crystal  space group  method  calculated VBM–CBM gap [eV]
platinum aluminum indium silicide Pt₆Al₅In₃Si  #146  MS-B86bl  0.0